Relaxed structures from a DFT study of the aqueous cleavage of the Ge-Ge bond of GeH-Ge at a corner of a ten-atom cage cut from germanium and capped with H, as on a (111) face (a cluster model of germanium) by HF; 3 further explicit waters

They can include metastable forms and fragments. Learned potentials proposed many of the starting structures.

The reactants' complex (1 F, 10 Ge, 23 H and 3 O atoms, singlet), relaxed in B3LYP-D4 in a continuum of water:
37
pbc="F F F"
Ge 1.436 -1.974 -0.16
Ge 1.645 0.181 0.969
Ge 1.237 -0.186 3.35
Ge -1.022 -1.062 3.667
Ge -1.275 -3.166 2.454
Ge -0.846 -2.804 0.077
Ge -2.437 -1.171 -0.794
Ge -2.237 0.931 0.428
Ge 0.02 1.822 0.18
Ge -2.653 0.537 2.802
F -0.231 2.147 -4.276
O 2.956 0.955 -2.585
O 2.11 3.437 -3.458
O 0.546 0.06 -3.351
H 1.848 -1.886 -1.647
H 2.413 -2.976 0.509
H 3.081 0.736 0.751
H 1.405 1.14 4.134
H 2.276 -1.18 3.926
H -1.278 -1.299 5.181
H -2.705 -3.726 2.665
H -0.295 -4.228 3.012
H -1.001 -4.145 -0.692
H -3.881 -1.723 -0.677
H -2.18 -0.933 -2.305
H -3.269 1.954 -0.121
H 0.161 3.107 1.036
H 0.293 2.235 -1.283
H -4.088 -0.007 3.014
H -2.562 1.872 3.582
H 0.058 1.247 -3.874
H 2.751 1.896 -2.811
H 3.118 0.95 -1.629
H 1.922 4.064 -2.743
H 1.231 3.129 -3.759
H 0.009 -0.222 -2.592
H 1.445 0.289 -2.98

The products' complex (1 F, 10 Ge, 23 H and 3 O atoms, singlet), relaxed in B3LYP-D4 in a continuum of water:
37
pbc="F F F"
Ge 0.247 0.805 1.976
Ge -1.907 -0.328 1.83
Ge -1.605 -2.732 2.123
Ge -0.019 -3.628 0.501
Ge 2.101 -2.434 0.667
Ge 1.768 -0.048 0.273
Ge 0.928 0.226 -2.002
Ge -1.496 0.535 -2.167
Ge -3.019 0.173 -0.283
Ge -0.962 -3.464 -1.738
F -1.626 2.375 -2.412
O 3.052 3.626 1.957
O -0.318 3.853 -0.541
O 2.408 3.676 -0.736
H 0.87 0.539 3.369
H 0.07 2.341 1.875
H -2.834 0.197 2.96
H -2.972 -3.448 1.992
H -1.089 -3.004 3.558
H 0.215 -5.133 0.795
H 2.707 -2.661 2.075
H 3.111 -3.004 -0.36
H 3.132 0.681 0.364
H 1.301 -1.006 -2.856
H 1.555 1.466 -2.683
H -2.076 0.064 -3.524
H -4.004 -0.952 -0.675
H -3.835 1.483 -0.162
H 0.082 -3.747 -2.838
H -2.14 -4.448 -1.92
H 1.419 3.721 -0.731
H 2.61 2.818 -1.141
H 2.308 3.169 2.378
H -1.522 -2.047 -1.983
H -0.485 3.374 0.287
H 2.827 3.619 0.996
H -0.804 3.342 -1.224

An intermediate (1 F, 10 Ge, 23 H and 3 O atoms, singlet), relaxed in B3LYP-D4 in a continuum of water:
37
pbc="F F F"
Ge 2.009 -1.955 -2.436
Ge 0.233 -3.357 -1.522
Ge 0.504 -3.613 0.888
Ge 0.466 -1.419 1.958
Ge 2.127 0.088 0.997
Ge 1.951 0.271 -1.431
Ge -0.078 1.382 -2.205
Ge -1.979 0 -1.53
Ge -1.95 -2.394 -2.031
Ge -1.778 -0.523 1.639
F -0.413 3.42 1.786
O 1.654 4.06 0.355
O 0.126 2.07 3.927
O -2.573 3.342 0.37
H 1.857 -1.843 -3.971
H 3.376 -2.622 -2.153
H 0.271 -4.758 -2.188
H -0.615 -4.501 1.479
H 1.86 -4.288 1.197
H 0.632 -1.523 3.494
H 2.067 1.466 1.685
H 3.51 -0.529 1.322
H 3.157 1.104 -1.939
H -0.124 1.43 -3.749
H -0.29 2.805 -1.657
H -3.369 0.667 -1.456
H -3.108 -3.059 -1.257
H -2.265 -2.466 -3.542
H -2.249 0.758 2.341
H -2.935 -1.512 1.429
H -1.733 3.363 0.911
H 2.026 3.216 0.059
H 0.862 3.801 0.906
H -0.079 2.58 3.093
H 0.71 1.355 3.635
H -1.579 0.112 0.111
H -2.285 3.075 -0.515

An intermediate (1 F, 10 Ge, 23 H and 3 O atoms, singlet), relaxed in B3LYP-D4 in a continuum of water:
37
pbc="F F F"
Ge 0.341 -0.092 -3.942
Ge -1.639 0.486 -2.633
Ge -2.142 -1.145 -0.882
Ge -0.223 -1.78 0.5
Ge 1.404 -2.658 -1.106
Ge 2.155 -0.76 -2.451
Ge 2.742 1.059 -0.921
Ge 0.943 2.645 -0.399
Ge -1.172 2.658 -1.63
Ge -0.868 -2.943 2.615
F 0.412 2.249 1.344
O -1.01 -0.027 3.978
O -2.084 1.364 2.117
O 1.373 0.768 3.44
H 0.027 -1.259 -4.911
H 0.754 1.118 -4.818
H -2.854 0.673 -3.584
H -3.269 -0.517 -0.008
H -2.79 -2.39 -1.543
H 0.42 -0.4 0.822
H 0.815 -3.752 -2.034
H 2.629 -3.302 -0.404
H 3.431 -1.06 -3.286
H 3.875 1.931 -1.518
H 3.254 0.52 0.435
H 1.497 4.071 -0.144
H -1.016 3.752 -2.713
H -2.265 3.13 -0.643
H -1.848 -3.998 1.943
H 0.393 -3.911 2.69
H -2.496 0.8 1.441
H -1.522 0.498 3.249
H -0.026 0.246 3.831
H -1.27 1.717 1.698
H -1.065 -1.016 3.704
H 1.181 1.298 2.636
H 1.916 0.026 3.126
